DFT results

According to hybrid DFT (HSE06), a (010)-oriented surface of NiCo4 in Immm (3.5 Å thick film) (remark: doubtful: the cells may be in different spin or electronic states, so their differences needn't come from the stated change) has a density of states within about 0.2 eV of the Fermi level of 0.250 states/eV per atom, a spin polarisation near the Fermi level of -9.23 % and a largest spin moment on one atom of 2.219 μB.
According to r²SCAN+D3(BJ)-ATM, a (110)-oriented surface of RhTa4 in I4/m (15.1 Å thick film) has a density of states within about 0.2 eV of the Fermi level of 0.961 states/eV per atom.
According to DFT (PBEsol), a (11-20)-oriented surface of O3-type sodium titanium disulfide (3.5 Å thick film) has a density of states within about 0.2 eV of the Fermi level of 1.197 states/eV per atom.
According to r²SCAN+SOC, Ga5RhZr3 in P-62m has a density of states within about 0.2 eV of the Fermi level of 0.357 states/eV per atom.
According to DFT (r2SCAN), a (100)-oriented surface of MnKSb in P4/nmm (9.1 Å thick film) (remark: not the ground state) has a density of states within about 0.2 eV of the Fermi level of 0.511 states/eV per atom, a spin polarisation near the Fermi level of -31.58 % and a largest spin moment on one atom of 4.146 μB.
According to DFT (PBEsol), the (11-20) surface of Sc2AsS in R-3m (3.7 Å film) has a density of states within about 0.2 eV of the Fermi level of 0.644 states/eV per atom.
According to DFT (PBEsol), a (10-10)-oriented surface of PdCo in P-3m1 (4.6 Å thick film) has a density of states within about 0.2 eV of the Fermi level of 1.346 states/eV per atom, a spin polarisation near the Fermi level of -42.13 % and a largest spin moment on one atom of 1.909 μB.
According to rMS-RPBEl, Ti2Pt2Pd in P4/mbm has a density of states within about 0.2 eV of the Fermi level of 0.566 states/eV per atom.
At the DFT-LDA level, a (010)-oriented surface of Bi5Y6Te in C2/m (13.2 Å thick film) shows a density of states within about 0.2 eV of the Fermi level of 0.396 states/eV per atom.
According to rVV10, a sheet of Zr3S2Se3Te in Cm (2 layers) has a density of states within about 0.2 eV of the Fermi level of 0.144 states/eV per atom.
At the DFT (r2SCAN) level, a (100) film of Sr4Sb2N (about 10 Å thick (on the ordered crystal's own axes), with P for the outermost Sb) shows a density of states within about 0.2 eV of the Fermi level of 1.015 states/eV per atom.
According to hybrid DFT (HSE06), a (10-10)-oriented surface of Ga6LaCa2 in P6/mmm (19.1 Å thick film) has a density of states within about 0.2 eV of the Fermi level of 0.534 states/eV per atom.
At the DFT (PBEsol) level, a (100) film of AlScGe (thickness t ≈ 8 Å (ordered-cell indices), Tl substitution at the outermost Al sites) shows a density of states within about 0.2 eV of the Fermi level of 0.531 states/eV per atom.
According to DFT (PBEsol), a (100)-oriented surface of Au4Pd2Ba in I4/mmm (10.5 Å thick film) has a density of states within about 0.2 eV of the Fermi level of 0.401 states/eV per atom.
According to DFT (r2SCAN), GaCoMn in I4mm has a density of states within about 0.2 eV of the Fermi level of 0.177 states/eV per atom, a mean Fermi velocity of 9.342 10⁵ m/s, a spin polarisation near the Fermi level of 91.15 %, a shear modulus (Hill average) of 71.24 GPa, a Young's modulus (Hill average) of 185.5 GPa and an elastic constant C11 of 210.4 GPa.
According to DFT (r2SCAN), GaNi4Pt4 in I4/mmm has a density of states within about 0.2 eV of the Fermi level of 0.734 states/eV per atom, a spin polarisation near the Fermi level of -53.76 % and a largest spin moment on one atom of 0.773 μB.
According to DFT (PBEsol), a (11-20)-oriented surface of Ni3Fe4 in R3m (6.2 Å thick film) has a density of states within about 0.2 eV of the Fermi level of 1.003 states/eV per atom, a spin polarisation near the Fermi level of -59.24 % and a largest spin moment on one atom of 2.968 μB.
At the DFT (PBEsol) level, the (101) surface of Nb5Te4 in I4/m (3.4 Å film) shows a density of states within about 0.2 eV of the Fermi level of 0.605 states/eV per atom.
According to MVS, a (100) film of Al2IrTi (thickness t ≈ 8 Å) has a density of states within about 0.2 eV of the Fermi level of 0.370 states/eV per atom.
At the DFT (r2SCAN) level, a (001)-oriented surface of InCu2 in Cmcm (4.3 Å thick film) (remark: doubtful) shows a density of states within about 0.2 eV of the Fermi level of 0.458 states/eV per atom.
According to DFT (r2SCAN), a (11-20)-oriented surface of MoTaZr2C4 in R3m (6.4 Å thick film) has a density of states within about 0.2 eV of the Fermi level of 0.403 states/eV per atom.
According to BEEF-vdW, a sheet of nickel selenide (NiSe) in P-3m1 (number of layers: 2) has a density of states within about 0.2 eV of the Fermi level of 0.956 states/eV per atom.
At the r²SCAN+rVV10 level, the (110) surface of WO2 in Fm-3m (6.9 Å film) shows a density of states within about 0.2 eV of the Fermi level of 0.648 states/eV per atom.
According to HSE12s, a (110)-oriented surface of CuPt5 in C2/m (10.7 Å thick film) has a density of states within about 0.2 eV of the Fermi level of 0.670 states/eV per atom.
According to MVS, InPtF6 in C2/m (remark: doubtful: the average over energy may be far from the value at the Fermi level itself, and can even change the other way) has a density of states within about 0.2 eV of the Fermi level of 0.639 states/eV per atom.
According to HISS, the (11-20) surface of Zr4InC2S in P-6m2 (8.4 Å film) has a density of states within about 0.2 eV of the Fermi level of 0.467 states/eV per atom.
According to DFT (r2SCAN), a (100)-oriented surface of Sn2Au2CuAg in Immm (7.9 Å thick film) (remark: doubtful) has a density of states within about 0.2 eV of the Fermi level of 0.264 states/eV per atom.
At the DFT-LDA level, a (11-20)-oriented surface of Ni2PtSi4 in R-3m (7.3 Å thick film) (remark: doubtful) shows a density of states within about 0.2 eV of the Fermi level of 0.422 states/eV per atom.
According to DFT (PBEsol), a (0001)-oriented surface of InRuMg2 in P6_3/mmc (4.2 Å thick film) (remark: doubtful) has a density of states within about 0.2 eV of the Fermi level of 0.763 states/eV per atom.
At the r²SCAN+D3(BJ) level, a sheet of 1T-palladium diselenide (number of layers: 3) shows a density of states within about 0.2 eV of the Fermi level of 0.385 states/eV per atom.
According to DFT (PBEsol), the (010) surface of Nb5Ge in Cmmm (13.5 Å film) has a density of states within about 0.2 eV of the Fermi level of 1.125 states/eV per atom.
At the hybrid DFT (HSE06) level, PdIrHf2 in C2/m shows a density of states within about 0.2 eV of the Fermi level of 0.525 states/eV per atom.